Relaxed structures from a DFT study of interstitial Ag at the Cd core of the Frank partial of interstitial type in CdTe (F-43m)

They can include metastable forms and reference structures, such as a clean host or a free molecule. Learned potentials proposed many of the starting structures, and made any amorphous part.

The defect in the dipole's cell (AgCd312Te312, charge +3), relaxed in r2SCAN:
625
Lattice="24.1519 -24.6526 0.0031 23.9229 24.6526 -0.1369 0 0 18.5481" pbc="T T T"
Te 33.353 -8.515 -0.06
Cd 28.052 -7.101 -0.051
Te 28.134 -4.239 -0.063
Cd 30.868 -3.423 -0.075
Te 31.003 -0.513 -0.084
Te 22.638 -0.447 -0.058
Cd 25.351 0.464 -0.066
Te 25.304 3.314 -0.077
Cd 28.003 4.254 -0.09
Te 41.384 5.035 -0.124
Cd 35.864 5.139 -0.081
Te 19.862 7.133 -0.073
Te 28.04 7.102 -0.094
Cd 22.58 8.011 -0.084
Cd 30.693 8.152 -0.093
Cd 38.508 9.333 -0.119
Te 30.762 11.009 -0.108
Te 14.637 11.635 -0.073
Cd 25.363 11.8 -0.103
Cd 33.295 12.349 -0.096
Te 25.42 14.64 -0.114
Cd 28.077 15.642 -0.116
Te 28.077 18.476 -0.126
Cd 25.439 -22.233 -0.006
Te 25.278 -19.41 -0.014
Cd 27.92 -18.437 -0.022
Te 20.003 -15.718 -0.011
Te 27.918 -15.619 -0.026
Cd 30.61 -14.775 -0.027
Cd 22.641 -14.657 -0.023
Te 14.691 -12.501 0.019
Te 30.622 -11.954 -0.039
Te 22.638 -11.826 -0.025
Cd 33.392 -11.379 -0.045
Cd 17.267 -11.238 -0.004
Cd 25.308 -10.846 -0.035
Te 9.512 -9.474 0.019
Te 17.367 -8.4 -0.007
Cd 12.06 -8.151 0.033
Te 25.353 -8.002 -0.042
Cd 19.946 -7.157 -0.027
Cd 6.766 -5.096 0.025
Te 19.977 -4.299 -0.031
Cd 22.647 -3.304 -0.046
Te 6.706 -2.279 0.008
Cd 4.046 -1.39 0.001
Cd 17.057 0.31 -0.039
Te 17.013 3.321 0.009
Cd 19.735 4.25 -0.05
Te 11.853 8.557 0.018
Cd 14.691 8.759 -0.046
Te 12.229 -5.329 0.056
Cd 11.818 5.798 0.293
Cd 37.709 1.814 1.242
Cd 40.516 -1.426 1.925
Te 8.071 1.56 2.011
Te 43.113 -2.374 2.136
Cd 13.666 -1.028 2.09
Te 37.44 -9.066 2.236
Te 40.251 -5.831 2.162
Cd 43.009 -5.192 2.179
Te 16.014 -4.678 2.237
Te 32.146 -4.498 2.248
Cd 34.909 -3.891 2.199
Cd 8.057 -1.235 2.233
Te 26.796 -0.456 2.236
Cd 29.511 0.451 2.215
Te 40.322 1.346 2.182
Cd 5.371 2.395 2.185
Cd 45.491 2.384 2.182
Te 29.428 3.309 2.223
Te 12.854 4.108 2.231
Cd 23.888 4.23 2.245
Cd 32.077 4.347 2.222
Te 37.374 4.434 2.194
Cd 39.923 5.756 2.165
Te 23.959 7.078 2.233
Te 32.106 7.219 2.213
Cd 26.651 8.031 2.223
Cd 18.587 8.209 2.245
Cd 34.583 8.686 2.221
Te 26.728 10.874 2.213
Te 18.644 11.07 2.233
Te 34.702 11.521 2.209
Cd 21.372 11.855 2.223
Cd 29.385 11.913 2.211
Cd 13.342 12.708 2.247
Te 21.416 14.693 2.208
Te 29.458 14.759 2.198
Cd 24.105 15.602 2.204
Cd 16.099 15.994 2.201
Cd 32.043 15.973 2.203
Te 24.106 18.435 2.192
Cd 26.76 19.421 2.191
Cd 24.117 23.222 2.184
Te 24.19 -23.261 2.297
Te 21.373 -19.456 2.316
Te 29.195 -19.445 2.28
Cd 24.006 -18.425 2.305
Te 16.004 -16.088 2.318
Te 31.919 -15.749 2.281
Te 23.955 -15.601 2.299
Cd 18.609 -14.903 2.31
Cd 26.616 -14.635 2.287
Te 34.687 -12.354 2.3
Te 18.657 -12.076 2.308
Te 26.633 -11.804 2.285
Cd 13.296 -11.739 2.35
Cd 21.272 -10.925 2.293
Cd 29.333 -10.939 2.276
Te 21.32 -8.08 2.287
Te 29.37 -8.096 2.268
Cd 15.953 -7.531 2.283
Cd 32.117 -7.388 2.25
Cd 23.987 -7.081 2.277
Te 8.226 -5.855 2.316
Te 24.044 -4.228 2.264
Cd 18.568 -3.396 2.289
Cd 26.741 -3.313 2.252
Te 2.829 -2.397 2.334
Te 35.04 -0.878 2.306
Te 18.515 -0.512 2.283
Cd 21.213 0.47 2.256
Te 21.162 3.331 2.265
Cd 15.641 4.581 2.252
Cd 7.691 6.094 2.279
Te 15.836 7.501 2.26
Te 13.435 -8.909 2.369
Cd 10.803 -4.594 2.368
Cd 10.533 9.468 2.369
Te 10.87 -1.758 2.456
Cd 11.775 5.466 4.443
Te 36.155 -5.033 4.533
Cd 39.009 -4.897 4.515
Te 39.354 -2.096 4.471
Cd 36.743 -1.385 4.547
Cd 44.345 -1.417 4.48
Cd 33.504 0.448 4.467
Te 4.003 1.444 4.489
Te 44.213 1.39 4.493
Cd 8.965 2.362 4.541
Cd 41.59 2.355 4.477
Te 33.498 3.348 4.538
Cd 28.007 4.255 4.54
Cd 35.839 4.991 4.502
Te 41.343 5.116 4.512
Te 28.046 7.102 4.538
Te 35.993 7.841 4.522
Cd 30.705 8.141 4.532
Cd 38.506 9.273 4.504
Te 22.681 10.86 4.539
Te 30.764 11 4.525
Cd 25.368 11.803 4.53
Cd 17.382 12.145 4.547
Cd 33.3 12.337 4.521
Te 25.43 14.645 4.518
Te 17.375 14.986 4.531
Cd 20.124 15.681 4.525
Cd 28.089 15.652 4.513
Te 20.129 18.507 4.508
Te 28.109 18.489 4.497
Cd 22.812 19.414 4.507
Te 22.819 22.248 4.49
Cd 25.515 -22.238 4.558
Te 25.294 -19.415 4.611
Cd 20.073 -18.518 4.632
Cd 27.935 -18.437 4.598
Te 19.997 -15.713 4.632
Te 27.922 -15.616 4.598
Cd 30.61 -14.757 4.58
Cd 22.635 -14.653 4.617
Te 14.705 -12.549 4.647
Te 30.638 -11.932 4.593
Te 22.632 -11.824 4.615
Cd 33.399 -11.306 4.613
Cd 17.259 -11.231 4.616
Cd 25.303 -10.853 4.605
Te 17.349 -8.389 4.598
Te 33.387 -8.447 4.582
Te 25.344 -8.011 4.597
Cd 36.17 -7.975 4.551
Cd 19.94 -7.176 4.605
Cd 28.043 -7.12 4.588
Cd 6.798 -5.064 4.609
Te 19.985 -4.317 4.588
Te 28.106 -4.262 4.577
Cd 14.695 -3.925 4.627
Cd 30.834 -3.458 4.565
Cd 22.651 -3.307 4.578
Te 6.83 -2.237 4.577
Cd 4.149 -1.373 4.619
Te 30.863 -0.556 4.561
Te 22.648 -0.451 4.563
Cd 17.103 0.405 4.607
Cd 25.36 0.461 4.55
Te 25.31 3.312 4.56
Te 16.967 3.36 4.569
Cd 19.717 4.25 4.574
Te 8.968 5.168 4.602
Te 19.861 7.132 4.565
Cd 22.581 8.009 4.552
Te 11.837 8.314 4.619
Cd 14.644 8.723 4.563
Te 14.602 11.594 4.566
Te 9.511 -9.483 4.658
Cd 12.033 -8.105 4.683
Te 14.583 -1.07 4.678
Te 12.142 -5.276 4.754
Te 11.708 1.763 4.938
Cd 11.541 -1.094 5.083
Cd 43.016 -5.2 6.846
Te 43.146 -2.383 6.843
Te 35.061 -0.894 6.78
Te 40.328 1.335 6.793
Te 7.668 1.4 6.807
Cd 45.56 2.376 6.767
Cd 32.069 4.331 6.849
Cd 34.575 8.677 6.818
Te 26.726 10.874 6.848
Te 34.701 11.51 6.829
Cd 29.382 11.913 6.837
Te 21.417 14.69 6.842
Te 29.449 14.758 6.833
Cd 24.107 15.6 6.833
Cd 32.027 15.986 6.826
Te 24.122 18.435 6.815
Cd 26.779 19.424 6.811
Cd 24.14 23.237 6.78
Te 24.27 -23.243 6.894
Te 21.381 -19.466 6.939
Te 29.199 -19.398 6.928
Cd 24.01 -18.429 6.926
Te 31.903 -15.706 6.91
Te 23.963 -15.606 6.929
Cd 18.605 -14.884 6.946
Cd 26.628 -14.645 6.922
Te 34.692 -12.396 6.907
Te 18.644 -12.058 6.942
Te 26.635 -11.813 6.919
Cd 21.265 -10.923 6.934
Cd 29.335 -10.948 6.913
Te 37.438 -9.066 6.871
Te 21.31 -8.078 6.927
Te 29.374 -8.102 6.904
Cd 15.98 -7.596 6.942
Cd 32.118 -7.377 6.905
Cd 23.978 -7.081 6.913
Te 40.257 -5.843 6.865
Te 16.097 -4.748 6.925
Te 32.16 -4.49 6.881
Te 24.026 -4.229 6.905
Cd 34.933 -3.896 6.872
Cd 18.612 -3.382 6.905
Cd 26.723 -3.319 6.891
Te 2.855 -2.39 6.915
Te 18.554 -0.506 6.902
Te 26.752 -0.461 6.887
Cd 21.238 0.475 6.879
Cd 29.447 0.47 6.852
Cd 5.065 2.446 6.89
Te 21.154 3.335 6.891
Te 29.413 3.318 6.872
Cd 23.88 4.231 6.874
Te 37.345 4.519 6.88
Cd 39.936 5.786 6.855
Cd 7.709 6.153 6.908
Te 23.961 7.079 6.868
Te 32.103 7.206 6.852
Te 15.813 7.486 6.896
Cd 26.652 8.03 6.853
Cd 18.582 8.206 6.882
Cd 10.536 9.404 6.908
Te 18.637 11.065 6.868
Cd 21.369 11.849 6.855
Cd 13.338 12.708 6.882
Cd 16.101 15.98 6.862
Te 15.997 -16.065 6.978
Cd 13.3 -11.762 6.956
Te 13.446 -8.935 6.973
Te 8.165 -5.843 6.957
Cd 8.074 -1.41 6.965
Cd 40.552 -1.44 6.968
Cd 15.901 4.532 6.959
Cd 10.696 -4.516 7.087
Te 12.976 4.722 7.097
Te 10.75 -1.748 7.603
Te 12.011 2.14 7.645
Cd 37.798 1.95 7.792
Te 14.541 -0.909 8.815
Cd 9.214 2.526 8.809
Cd 36.765 -0.342 9.12
Te 44.331 1.375 9.105
Cd 41.693 2.237 9.087
Te 41.385 5.028 9.136
Cd 33.292 12.351 9.129
Cd 28.076 15.642 9.15
Te 28.076 18.476 9.142
Cd 22.846 19.407 9.141
Te 22.912 22.238 9.124
Te 25.278 -19.411 9.249
Cd 27.92 -18.437 9.247
Te 27.918 -15.618 9.246
Cd 30.61 -14.774 9.247
Cd 22.64 -14.662 9.247
Te 30.623 -11.952 9.235
Te 22.635 -11.831 9.246
Cd 33.392 -11.379 9.231
Cd 25.305 -10.854 9.236
Te 33.353 -8.512 9.215
Te 25.344 -8.012 9.229
Cd 36.131 -8.033 9.195
Cd 19.942 -7.16 9.246
Cd 28.042 -7.118 9.219
Te 36.081 -5.124 9.176
Cd 38.904 -4.936 9.175
Te 19.97 -4.302 9.243
Te 28.109 -4.258 9.208
Cd 14.673 -3.749 9.155
Cd 30.844 -3.478 9.207
Cd 22.64 -3.308 9.226
Te 38.978 -2.105 9.177
Cd 44.452 -1.432 9.151
Te 30.832 -0.556 9.19
Te 22.62 -0.451 9.214
Cd 17.06 0.309 9.233
Cd 25.326 0.465 9.201
Te 3.919 1.428 9.238
Te 25.296 3.314 9.197
Te 33.522 3.421 9.208
Cd 19.737 4.249 9.222
Cd 27.991 4.259 9.192
Cd 35.837 5.166 9.183
Te 9.048 5.266 9.218
Te 19.863 7.132 9.199
Te 28.035 7.105 9.176
Cd 22.581 8.01 9.185
Te 35.957 7.975 9.192
Cd 30.689 8.151 9.153
Cd 14.692 8.758 9.226
Cd 38.503 9.335 9.153
Te 22.676 10.86 9.176
Te 30.761 11.007 9.155
Te 14.638 11.633 9.197
Cd 25.363 11.799 9.165
Cd 17.417 12.168 9.194
Te 25.419 14.64 9.156
Te 17.398 15.004 9.185
Cd 20.149 15.685 9.167
Te 20.16 18.509 9.159
Cd 25.441 -22.234 9.26
Cd 20.084 -18.526 9.258
Te 20 -15.721 9.258
Te 14.686 -12.499 9.297
Cd 17.264 -11.239 9.27
Te 9.511 -9.473 9.272
Te 17.363 -8.402 9.267
Cd 12.06 -8.151 9.296
Te 12.23 -5.329 9.323
Cd 6.766 -5.096 9.29
Te 6.702 -2.279 9.279
Cd 4.041 -1.391 9.271
Te 17.014 3.321 9.282
Te 11.854 8.558 9.289
Cd 33.337 0.598 9.629
Cd 11.817 5.799 9.566
Cd 37.762 1.864 10.648
Te 8.068 1.559 11.284
Te 43.105 -2.365 11.443
Cd 13.671 -1.024 11.363
Te 37.44 -9.076 11.509
Te 29.365 -8.097 11.54
Cd 32.114 -7.398 11.533
Cd 23.983 -7.085 11.55
Te 40.244 -5.812 11.5
Cd 43.012 -5.184 11.472
Te 16.011 -4.672 11.511
Te 32.145 -4.503 11.525
Te 24.033 -4.234 11.539
Cd 34.912 -3.899 11.476
Cd 26.729 -3.324 11.529
Cd 40.498 -1.419 11.455
Cd 8.057 -1.237 11.502
Te 35.017 -0.858 11.481
Te 26.734 -0.465 11.523
Cd 21.211 0.47 11.536
Cd 29.422 0.454 11.506
Te 40.401 1.378 11.454
Cd 5.367 2.394 11.457
Cd 45.509 2.39 11.455
Te 21.159 3.33 11.54
Te 29.414 3.314 11.508
Te 12.854 4.108 11.503
Cd 23.883 4.229 11.522
Cd 32.05 4.386 11.499
Cd 15.641 4.58 11.525
Cd 40.019 5.785 11.458
Te 23.955 7.078 11.506
Te 32.072 7.25 11.496
Te 15.837 7.5 11.533
Cd 26.646 8.033 11.494
Cd 18.588 8.208 11.52
Cd 34.5 8.777 11.469
Te 26.727 10.876 11.483
Te 18.646 11.068 11.513
Te 34.672 11.593 11.475
Cd 21.375 11.852 11.5
Cd 29.382 11.92 11.47
Cd 13.344 12.7 11.518
Te 21.421 14.69 11.491
Te 29.459 14.765 11.464
Cd 24.11 15.597 11.48
Cd 16.097 16.008 11.501
Cd 32.046 15.975 11.459
Te 24.115 18.43 11.47
Cd 26.768 19.418 11.466
Cd 24.128 23.221 11.473
Te 24.204 -23.262 11.569
Te 21.387 -19.453 11.578
Te 29.191 -19.447 11.551
Cd 24.021 -18.423 11.572
Te 16.015 -16.071 11.592
Te 31.917 -15.753 11.554
Te 23.958 -15.6 11.57
Cd 18.628 -14.894 11.582
Cd 26.619 -14.635 11.56
Te 34.687 -12.36 11.573
Te 18.658 -12.069 11.582
Te 26.631 -11.805 11.558
Cd 13.291 -11.718 11.618
Cd 21.274 -10.924 11.565
Cd 29.332 -10.941 11.551
Te 13.429 -8.891 11.641
Te 21.316 -8.08 11.56
Cd 15.951 -7.524 11.556
Te 8.229 -5.851 11.581
Cd 10.805 -4.59 11.636
Cd 18.567 -3.394 11.565
Te 2.838 -2.4 11.612
Te 18.513 -0.511 11.559
Te 37.376 4.534 11.565
Cd 7.688 6.09 11.552
Cd 10.532 9.462 11.642
Te 10.873 -1.754 11.725
Cd 11.773 5.462 13.716
Cd 25.516 -22.239 13.837
Cd 36.138 -8.014 13.822
Te 36.081 -5.108 13.791
Cd 38.896 -4.879 13.811
Cd 30.834 -3.453 13.841
Te 39.038 -2.049 13.777
Cd 44.352 -1.439 13.792
Te 22.64 -0.451 13.848
Te 30.86 -0.543 13.81
Te 4.005 1.442 13.765
Te 44.258 1.376 13.768
Cd 41.649 2.339 13.803
Cd 8.96 2.36 13.816
Cd 37.305 2.494 13.827
Te 25.302 3.314 13.841
Te 16.966 3.361 13.844
Te 33.51 3.382 13.812
Cd 27.998 4.255 13.831
Te 41.412 5.107 13.787
Cd 35.662 5.282 13.845
Te 19.862 7.13 13.84
Te 28.028 7.103 13.816
Cd 22.582 8.007 13.828
Te 35.944 8.036 13.79
Cd 30.667 8.175 13.812
Cd 14.644 8.721 13.837
Cd 38.552 9.32 13.784
Te 22.686 10.858 13.814
Te 30.751 11.027 13.799
Te 14.601 11.592 13.841
Cd 25.373 11.802 13.805
Cd 17.379 12.149 13.825
Cd 33.276 12.377 13.801
Te 25.439 14.642 13.793
Te 17.375 14.99 13.819
Cd 20.124 15.683 13.804
Cd 28.098 15.651 13.788
Te 20.135 18.51 13.793
Te 28.118 18.488 13.771
Cd 22.821 19.408 13.786
Te 22.828 22.241 13.776
Te 25.292 -19.417 13.887
Cd 20.134 -18.502 13.909
Cd 27.934 -18.444 13.873
Te 20.011 -15.703 13.906
Te 27.915 -15.624 13.873
Cd 30.602 -14.774 13.854
Cd 22.65 -14.645 13.892
Te 14.702 -12.512 13.921
Te 30.622 -11.95 13.868
Te 22.636 -11.818 13.888
Cd 33.383 -11.34 13.889
Cd 17.267 -11.216 13.892
Cd 25.307 -10.848 13.878
Te 9.501 -9.449 13.934
Te 33.355 -8.486 13.859
Te 17.349 -8.377 13.872
Te 25.345 -8.007 13.87
Cd 19.943 -7.172 13.88
Cd 28.043 -7.115 13.861
Cd 6.809 -5.069 13.883
Te 19.984 -4.313 13.864
Te 28.105 -4.256 13.85
Cd 14.695 -3.919 13.902
Cd 22.652 -3.307 13.858
Te 6.841 -2.24 13.851
Cd 4.162 -1.375 13.894
Cd 36.968 -0.187 13.932
Cd 17.103 0.406 13.884
Cd 33.506 0.438 13.894
Cd 25.348 0.465 13.857
Cd 19.716 4.249 13.85
Te 8.965 5.166 13.876
Te 11.836 8.31 13.893
Cd 12.031 -8.091 13.959
Te 12.139 -5.263 14.029
Te 14.582 -1.064 13.953
Te 11.704 1.764 14.21
Cd 11.538 -1.094 14.354
Te 34.978 -0.957 16.03
Te 37.428 -9.072 16.145
Te 40.229 -5.803 16.124
Cd 42.993 -5.172 16.107
Cd 34.907 -3.971 16.127
Te 43.052 -2.355 16.111
Te 7.666 1.399 16.083
Te 40.337 1.377 16.087
Cd 45.561 2.377 16.063
Te 29.425 3.308 16.141
Cd 32.059 4.377 16.134
Te 37.387 4.541 16.056
Cd 40.008 5.799 16.112
Te 23.959 7.08 16.147
Te 32.082 7.245 16.117
Cd 26.649 8.033 16.139
Cd 34.521 8.755 16.136
Te 26.727 10.875 16.127
Te 18.639 11.062 16.139
Te 34.68 11.574 16.115
Cd 21.372 11.847 16.129
Cd 29.38 11.92 16.126
Te 21.424 14.687 16.114
Te 29.451 14.764 16.115
Cd 24.114 15.596 16.108
Cd 16.082 16.017 16.131
Cd 32.029 15.989 16.12
Te 24.132 18.431 16.091
Cd 26.788 19.422 16.086
Cd 24.157 23.24 16.056
Te 24.273 -23.242 16.175
Te 21.393 -19.465 16.229
Te 29.195 -19.4 16.205
Cd 24.021 -18.429 16.208
Te 31.901 -15.711 16.185
Te 23.963 -15.606 16.207
Cd 18.623 -14.875 16.223
Cd 26.627 -14.648 16.198
Te 34.691 -12.405 16.183
Te 18.65 -12.05 16.214
Te 26.628 -11.816 16.196
Cd 13.299 -11.743 16.24
Cd 29.327 -10.957 16.189
Cd 21.272 -10.917 16.209
Te 21.316 -8.072 16.202
Te 29.356 -8.112 16.18
Cd 15.982 -7.589 16.22
Cd 32.099 -7.4 16.18
Cd 23.985 -7.075 16.19
Te 8.168 -5.839 16.24
Te 16.097 -4.742 16.201
Te 32.129 -4.514 16.154
Te 24.036 -4.223 16.181
Cd 18.613 -3.379 16.182
Cd 26.734 -3.31 16.174
Te 2.868 -2.392 16.19
Cd 8.078 -1.41 16.242
Cd 40.426 -1.43 16.175
Te 18.553 -0.504 16.18
Te 26.787 -0.453 16.168
Cd 29.504 0.444 16.175
Cd 21.237 0.476 16.165
Cd 5.063 2.444 16.167
Te 21.153 3.336 16.168
Cd 23.878 4.233 16.157
Cd 15.899 4.533 16.235
Cd 7.707 6.148 16.183
Te 15.812 7.487 16.171
Cd 18.582 8.204 16.156
Cd 10.535 9.397 16.183
Cd 13.337 12.707 16.159
Te 16.014 -16.055 16.25
Te 13.444 -8.918 16.251
Cd 10.698 -4.513 16.367
Te 12.974 4.721 16.371
Te 10.755 -1.744 16.879
Te 12.009 2.138 16.918
Cd 37.67 1.792 16.963
Te 14.539 -0.909 18.092
Cd 9.214 2.526 18.083
Cd 33.645 0.568 18.238
Cd 38.913 -4.8 18.428
Cd 14.673 -3.749 18.433
Te 38.787 -1.998 18.377
Cd 44.439 -1.433 18.383
Ag 36.504 -0.219 18.42
Te 44.307 1.376 18.383
Cd 41.66 2.238 18.42
Te 33.533 3.44 18.427
Te 35.975 7.955 18.414
Te 17.397 15.004 18.434
Cd 20.147 15.692 18.43
Te 20.155 18.514 18.408
Cd 22.841 19.409 18.406
Te 22.902 22.24 18.381
Cd 20.079 -18.523 18.541
Cd 36.132 -8.016 18.467
Te 36.081 -5.123 18.456
Te 3.918 1.429 18.517
Te 9.048 5.265 18.493
Te 22.676 10.86 18.452
Cd 17.415 12.168 18.459
